Calculated properties

decomposition of adsorbed Ir(acac)3 to adsorbed Ir(acac)2 and adsorbed acetylacetonate on the iridium (211) surface precovered with 2.2 boron atoms per square nanometer, 1.82 nm² cell, acac: acetylacetonate by optB88-vdW//rev-vdW-DF2 (remark: the same calculation in rev-vdW-DF2 missed its lab check on clean surfaces' barriers; DFT didn't follow the whole path) -> E_a from the adsorbed reactant 0.73 eV, E_TS relative to the gas-phase reactant -2.35 eV
SnS-type SnSiSeTe monolayer with Si and Te on top and Sn and Se on the bottom, structure relaxed starting from a polar configuration by r2SCAN+rVV10 (remark: not checked against measurements; the polarization's branch is taken from another method; another form is lower than the polar one) -> 2D in-plane polarisation 391 pC/m, Z_eff per metal atom over its polar displacement 5.8 e
elementary step SiH3Cl* → SiH2Cl* + H* on the Si termination of tetragonal MoSi2(112) at 19.4 nm⁻² Mo precoverage, surface cell area 1.24 nm² by harmonic transition-state theory on rev-vdW-DF2 (remark: this method missed its lab check on clean surfaces' barriers; an adsorbed state may be short-lived; the path may rise further; only an estimate, as no saddle converged) -> base-10 logarithm of the per-site reverse rate constant in s⁻¹ at 300 °C and unit coverages -8.7
HZO (No. 4), Li_Hf, alloy with an ordered atomic arrangement by G0W0@r2SCAN + r2SCAN relaxation energies (remark: the host's gap may be too narrow; the carriers probably lie mostly on the host's atoms; not converged with the cell's size; not checked against measurements) -> charge-state transition level (3-/1-) referenced to the VBM 1.66 eV
silicon (No. 227), ordered substitutional alloy with Te occupying 1/16 of the Si sites, neutral Si15Te supercell, space group R3m, uniaxial tension along [111], all other stress components relaxed by r2SCAN meta-GGA (remark: the cell distorts with no load, and only one orientation of that was followed; a metastable form, as the cell has a lower one with no load) -> separation of the neighboring silicon atoms pulled apart most under tensile loading to 0% strain 2.383 angstrom, separation of the neighboring silicon atoms pulled apart most under tensile loading to 1% strain 2.398 angstrom, separation of the neighboring silicon atoms pulled apart most under tensile loading to 2.5% strain 2.422 angstrom, separation of the neighboring silicon atoms pulled apart most under tensile loading to 5% strain 2.468 angstrom, separation of the neighboring silicon atoms pulled apart most under tensile loading to 7.5% strain 2.519 angstrom, separation of the neighboring silicon atoms pulled apart most under tensile loading to 10% strain 2.585 angstrom
WC (P-6m2), WC-type structure, in uniaxial strain normal to (10-10), lateral lattice held by RPBE (remark: not checked against measurements) -> ideal strength under uniaxial strain (first maximum of the true stress) 68.5 GPa, nominal tensile strain at the stress maximum 21 %
tungsten (No. 229), Cu replacing W at a ⟨100⟩ dislocation of edge character, dislocation with b = ⟨100⟩ lying along ⟨011⟩ in the (011) slip plane, defect–image distance 8.9 Å along the line by DFT (PBEsol) (remark: the same calculation in r2SCAN missed its lab check) -> dislocation binding energy E_b (E_b > 0 means attraction) 2.15 eV
silyl-transfer reaction Ti(CH3)Cl3 + Si2Cl6 → Ti(SiCl3)Cl3 + SiCl3CH3 in the gas phase by ωB97M-V//ωB97X-D3(BJ) (remark: not checked against measurements) -> H(products) − H(reactants) at 298 K -27.2 kJ/mol, reaction Gibbs energy Δ_rG at 100 °C and 1 bar -27.1 kJ/mol, reaction Gibbs energy Δ_rG at 200 °C and 1 bar -26.4 kJ/mol, reaction Gibbs energy Δ_rG at 300 °C and 1 bar -25.6 kJ/mol, reaction Gibbs energy Δ_rG at 400 °C and 1 bar -24.6 kJ/mol
the reaction SiBrCl2* → SiBrCl* + Cl* on Si-terminated Mo5Si3(110) by RPBE//rev-vdW-DF2 -> E_a from the adsorbed reactant 0.19 eV
reaction Ni(cyclo[CCHCHCHCH])(Cp)* → Ni(Cp)* + cyclo[CCHCHCHCH]* on Ni/Si-terminated NiSi(010) (axes b < a < c) by harmonic transition-state theory on rev-vdW-DF2 (remark: this method missed its lab check on barriers; the surface itself rearranges; the barrier may be far too high, as the path may not begin at the reactant's lowest pose) -> base-10 logarithm of the per-site reverse rate constant in s⁻¹ at 300 °C and unit coverages 4.8
monoclinic zirconia, (Hf_Zr–Mg_Zr) defect complex, charge -1, spin 1/2, about C1 symmetry, nucleus: Zr with 7 O at 2.05 to 2.26 Å, 4.73 Å from the atom with the most spin by HSE06 hybrid DFT (remark: this charge is never the stable one) -> ⁹¹Zr nuclear quadrupole coupling constant (NQCC) -25.3 MHz, asymmetry parameter η 0.48, ∫(ρ↑ − ρ↓) dV over the atom's Voronoi cell 0.001 electrons
gaseous Te(tBu)Cl, name: (tert-butyl)chlorotellurium by r2SCAN-D4//ωB97X-D3(BJ) (remark: not checked against measurements) -> vertical ionization potential 7.89 eV, adiabatic ionization energy (AIE) 7.82 eV, E(neutral) − E(anion) with both at the neutral equilibrium geometry 0.46 eV, EA_adiab 1.60 eV, vertical photodetachment energy of the anion 2.54 eV
(101) face of α-cristobalite (SiO2) bearing 4.9 single silanols (≡Si–OH) per square nanometre, reaction B-O-H* + AlMe3 → B-O-AlMe2* + CH4 (next cycle's ligand exchange; following O-H* + BCl3 → O-BCl2* + HCl and then O-BCl2* + H2O → O-BCl(OH)* + HCl and then O-BCl(OH)* + H2O → O-B(OH)2* + HCl; the grafted B is bonded to one O of the surface), 1.63 nm² supercell by transition-state theory on r2SCAN+rVV10 (remark: this method missed its lab check on barriers) -> log10 of the gas-surface reaction rate per available site (s⁻¹) at a reactant partial pressure of 1 Torr and 400 °C 4.5, log10 of the rate constant (s⁻¹) for reaction from the adsorbed state at 100 °C 6.5, log10 of the rate constant (s⁻¹) for reaction from the adsorbed state at 200 °C 7.9, log10 of the rate constant (s⁻¹) for reaction from the adsorbed state at 300 °C 8.9, log10 of the rate constant (s⁻¹) for reaction from the adsorbed state at 400 °C 9.5
bare Rh(111) substrate, ordered monolayer of the thiol C11H24S (R-SH → RS* + ½ H2, R = undecyl), 5.36 molecules per square nanometre, with 1 in the computational cell by rev-vdW-DF2 (remark: this kind of calculation missed its lab check; such tilts were far too large) -> chain tilt with respect to the substrate normal 2 °
single Ni atom adsorbed on Cu(100) at a biaxial strain of −1.5% by RPBE (remark: the same calculation in r2SCAN+rVV10 missed its lab check on metal adatoms) -> adatom adsorption energy, E_ads = E(slab+atom) − E(slab) − E(atom) -2.944 eV
the second transition state in the aqueous cleavage of the Ge-O bond of Ge(GeH3)2(OH)-OGeH3 (a cluster model of germanium's native oxide) by acid hydrolysis with H3O⁺, 3 further explicit waters, etchant at 1 mol/L, associative path; at this point: Ge-O breaks and H transfer by ωB97M-V/SMD//B3LYP-D4 -> Wiberg bond index of the Ge–O bond to the leaving group 0.11, IAO net charge q(Ge) of the central atom 0.86 e, IAO charge q(O) of the leaving atom -0.83 e